First-principles data

| Formula | Symmetry | Case | Theory | Remark | Result |
|---|---|---|---|---|---|
| AlIr | Pm-3m, No. 221 | random substitution of iridium by chlorine, Ir-site fraction 12%, overall site fraction 6.1/100 | DFT (PBEsol) | many defects may have changed form on relaxing; not fully relaxed | shortest Cl–Cl distance 2.60 Å; minimum interatomic distance r_min for Cl-Ir pairs 2.37 Å; minimum interatomic distance r_min for Cl-Al pairs 2.19 Å; shortest Ir–Ir distance 2.82 Å; minimum interatomic distance r_min for Ir-Al pairs 2.41 Å; shortest Al–Al distance 2.62 Å |
| alpha-GaN | - | Ca_Ga-Fe_Ga complex, ground-state structure at each charge state q | HSEsol | not checked against measurements | V_rel (q = -1, EF = VBM) 11.5 Å^3; relaxation volume (charge state -1, electron reservoir at the CBM) 5.6 Å^3; dE_f/dε_∥ ((001) biaxial strain, tension positive, charge state -1, EF = E_VBM) -250 meV/%; strain derivative of the defect formation energy for uniaxial stress along [100] (tensile strain positive), charge state -1, EF at the VBM, minimum over defect orientations -86 meV/%; max. dE_f/dε over orientations (uniaxial stress ∥ [100], tensile ε > 0, q = -1, EF = E_VBM) -80 meV/% |
| perovskite BaTiO3 supercell of 8 formula units with 2 Ba replaced by Gd and another 1 Ba removed | - | lowest-energy config. found, stress = 0, SG P4mm, pseudocubic a ≤ b ≤ c | DFT (PBEsol) | the same calculation in PBEsol on the r2SCAN+rVV10 structure missed its lab check; functionals give different forms of the perovskite cell | ion-clamped dielectric constant in the a direction 5.93; ε∞ along b 5.93; cc component of the high-frequency dielectric tensor ε∞ 5.05 |
| gas-phase ion-pair formation e⁻ + PMe2(NiPr2) → PMe(NiPr2)⁺ + CH3⁻ + e⁻ | - | - | r²SCAN-D4//ωB97X-D3(BJ) | not checked against measurements | 0 K thermochemical threshold energy 8.80 eV |
| SiH2(CH3)2(ads) → SiH(CH3)2(ads) + H(ads) on the Co(0001) surface | - | - | optB88-vdW//rev-vdW-DF2 | the same calculation in rev-vdW-DF2 missed its lab check; it probably has a faster way to split; no saddle was found on the path; further bonds break past the saddle | proposed-path barrier height above the adsorbed initial state 0.00 eV; barrier along the proposed path, relative to the gas-phase reactant -0.39 eV |
| Ir | Fm-3m, No. 225 | cleavage fracture on a (111) plane decorated with Li_Ir substitutional defects, 3.91 Li atoms/nm² (1 per 4 primitive surface cells), charge-neutral supercell, cleaved between atomic layers 2.22 Å apart | RPBE on rescaled r²SCAN geometries | not checked against measurements | W_sep(with Li) − W_sep(pure) per Li atom for rigid cleavage 0.13 eV; σ_max of the rigid traction–separation curve (estimated at the r²SCAN peak position) 35.4 GPa; relative shift of the maximum traction from the pure-crystal value, estimated at the opening of maximum traction in r2SCAN -5.1 % |
| O vacancy with added 2 H near the interface of Al-doped HfO2/SiO2 on Si(001) | - | 0.5 Å into the amorphous SiO2 from interface 2, the first interface of SiO2 with HfO2 | hybrid DFT (HSE06) | one site in one model; one charge is only metastable; the passivant doesn't stay bonded at the defect; this method missed its lab check | (+2/0) charge transition level above the Si VBM -0.36 eV |
| added Ni atom in a-SrTiO3 | - | EF = Eg/2 above the VBM | PBEsol on r²SCAN geometries | not checked against measurements; a learned potential made the glass | lowest-energy charge state 1 e |
| monoclinic ZrO2 | P21/c, No. 14 | Ge_Zr-N_O complex, charge +1, on the O site with 3 Zr at 2.05 to 2.16 Å, atom: Zr with 6 O at 2.03 to 2.30 Å and 1 N at 2.26 Å, 2.3 Å from the defect | HSE06 ΔSCF on r²SCAN geometries | such values missed their lab check, which had only other elements | Zr 3d core-level binding energy shift from the defect-free crystal 0.11 eV |
| (0001) surface of α-Al2O3, hydroxylated with 15.3 bridging OH per nm² | - | reaction O-H* + Sn(iPr)(NMe2)3 → O-Sn(iPr)(NMe2)2* + HNMe2 (first ligand exchange), periodic cell with a 1.37 nm² cross section | HSE06-D3(BJ)//r²SCAN+rVV10 | r2SCAN+rVV10 missed its lab check on barriers; the saddle may be that of another motion | reaction barrier with respect to the adsorbed initial state 0.77 eV; ΔETS (vs. separated reactants) -0.65 eV; reverse activation barrier Ea,r with respect to the adsorbed products 0.03 eV |
| TaN | Fm-3m, No. 225 | unsupported (100) film with a thickness of 1.1 nm, made, 5-layer slab at 300 K, current in the [011] direction, from site projections within atomic spheres | DFT (r2SCAN) | - | fraction of the ballistic conductance carried by layer 1 from the top (Ta/N) 20.3 %; fraction of the ballistic conductance carried by layer 2 from the top (Ta/N) 21.1 %; fraction of the ballistic conductance carried by layer 3 from the top (Ta/N) 18.9 %; fraction of the ballistic conductance carried by layer 4 from the top (Ta/N) 18.9 %; fraction of the ballistic conductance carried by layer 5 from the top (Ta/N) 20.7 % |
| reaction Hf(CH3O)(MeCp)2(NH)* → Hf(CH3O)(MeCp)2N* + H* on Hf/N-terminated HfN(100) | - | - | RPBE//rev-vdW-DF2 | this method puts whole depositions too far uphill | reaction energy E_rxn, non-interacting separate adsorbates -0.67 eV |
| aqueous-phase splitting of the Ga(OH)2(H2O)-OZn(OH)(H2O)2 cluster at its Ga-O linkage by HF (model for IGZO, ITO and other In, Ga, Zn or Sn oxides) | - | plus 3 explicit H2O, etchant conc. 1 M, route beginning with attachment of the incoming group to the metal | r²SCAN-D4/SMD//B3LYP-D4 | this method missed its lab check; the metal has fewer neighbors than in many solids, so may react far more easily than its film; the metal may hold too few waters; ωB97M-V's barriers on metals are below measured ones; forms with a further bridge, which can be much lower, were left out | Δ‡G at 25 °C (greatest increase from the reactants or any preceding local minimum) 37.2 kJ mol⁻¹; per-bond log10 TST rate (rate in s⁻¹) for 1 M etchant at T = 25 °C 6.3 |
| fluorine-doped silicate glass (SiOF) with 7 at% F (Si36F8O68 supercell) | - | reaction Si-O + H2S → Si-SH + H-O of one molecule with one Si-O bond, single 1.63 Å bond picked for low TS energy, attacked Si 4-fold coordinated by O, leaving O 2-fold coordinated by Si, bond angle at that O 132° | rev-vdW-DF2 on r²SCAN+rVV10 geometries | barely checked against measurements; the glass is a bond-switching model; probably about 0.2 eV too low, to judge by coupled cluster on molecules; the highest of 2 saddles | transition state energy ETS (referenced to the free gas and pristine glass) 1.20 eV; activation energy Ea from the lowest-energy pre-reaction state at the bond 1.63 eV |
| interstitial H near the interface of GeO2 on Ge(001) | - | 5.0 Å into the amorphous GeO2 from interface 1, bonded to 1 O at charge +1, bonded to 1 O at charge -1 | HISS | one site in one model; a metastable level in HSE06; the H stays a proton, with its electrons on the stack's own atoms; not converged with the cell's size; its depth differs with its charge; the same calculation in HSE06 missed its lab check | (+1/0) charge transition level above the Ge VBM 0.54 eV |
| Al3Ti | I4/mmm, No. 139 | vanadium diffusing by the vacancy mechanism, initial configuration V on Al site plus V(Al), ground-state pair has V shifted to the Ti site | DFT (r2SCAN) | - | QTAIM (Bader) net atomic charge of V at the saddle point 0.13 e; transition-state vanadium magnetic moment 1.81 μB; saddle-point relaxation volume -1.3 Å^3; d_min(V-Al) at the TS 2.68 Å; d_min(V-Ti) at the TS 2.75 Å |
| Ru_N in free-standing monolayer h-BN | - | - | rev-vdW-DF2 | depends on the cell's size; not checked against measurements | formation energy when neutral (from hcp Ru and N2 gas) 8.27 eV |
| a-InGaZnO (In:Ga:Zn = 1:4:1) | - | O atom (bonded to 1 In and 2 Ga at 1.92 to 2.20 Å), quenched structure 4, no defects | HSE06 on r²SCAN geometries | such values missed their lab check; a learned potential made the glass | nuclear quadrupole coupling constant C_Q of ¹⁷O 3.42 MHz |
| non-crystalline Ga-Zn oxide of metal composition Ga:Zn = 1:5 | - | O atom (bonded to 4 Zn; 2.92 Å from the defect) at an O vacancy holding two H (charge +2; as one H on metal and a hydroxyl; the missing O was bonded to 4 Zn; nearest metals Zn at 1.9 Å, Zn at 1.9 Å, Zn at 2.3 Å, Zn at 2.9 Å and Zn at 3.1 Å) | LAK on r²SCAN geometries | such values missed their lab check; a learned potential made the glass | nuclear quadrupole coupling constant C_Q of ¹⁷O -2.00 MHz |
| SiH2Cl2* on Si-terminated tetragonal WSi2(112) with Cl* preadsorbed at 8.0 nm⁻² | - | simulation cell of 1.24 nm² in the surface plane | RPBE//rev-vdW-DF2 | the same calculation in rev-vdW-DF2 missed its lab check on clean surfaces; the surface itself rearranges; the layer rearranges into a lower form than its reference; the layer has a lower arrangement that the search missed; may include a further rebuilding of the surface | adsorption energy E_ads (negative = bound) 0.22 eV; adsorption energy penalty vs. the clean surface (positive = weaker binding) 0.04 eV |
| hexagonal La2O3 | - | Sc_La center, charge +1, spin 1/2, about Cs symmetry, nucleus: Sc with 4 O at 1.99 to 2.02 Å, part of the defect, 3.15 Å from the atom with the most spin | PBEsol on HSE06 geometries | not checked against measurements | e²qQ/h of ⁴⁵Sc -29.4 MHz |
| 4H-SiC | P63mc, No. 186 | As_Si-F_C complex, 4H, q = 0, C1 defect symmetry | HSE06 at r²SCAN's lattice | - | minimum F-Si bond distance at the defect site 1.624 Å |
| clean (0001) surface of ruthenium | - | band of the rock of CH3 bonded to two Ru (the higher in wavenumber of 2 such; one mode per cell) at the reacting site after the step AlMe3 → AlMe2* + Me*, lateral cell size 1.0 nm² | rev-vdW-DF2 | such values missed their lab check in r2SCAN+rVV10; the product may have lower forms | band position (harmonic approximation) 771 1/cm |
| MgO | Fm-3m, No. 225 | B_Mg-Ga_Mg complex, charge +1, spin 1/2, about Cs symmetry, nucleus: O with 5 Mg at 1.97 to 2.05 Å, 2.76 Å from the atom with the most spin | r²SCAN on HSE06 geometries | this charge is never the stable one; in a test radical the isotropic part was over 25% off the all-electron value | isotropic part of the ¹⁷O hyperfine tensor -43.0 MHz; electron–nuclear dipolar coupling constant T for ¹⁷O (A∥ = A_iso + 2T) -4.78 MHz |